Computed values

Q: What does PBEsol on HSE06 geometries give for Te at the O position in cubic In2O3 (charge +1, spin 1/2, about C1 symmetry, nucleus: In with 5 O at 2.08 to 2.28 Å and 1 Te at 3.06 Å, 3.06 Å from the atom with the most spin) (remark: this charge is never the stable one)?
A: The quadrupole coupling eQVzz/h of ¹¹⁵In is 167 MHz and the net spin on the atom (in its Voronoi cell) is 0.074 electrons.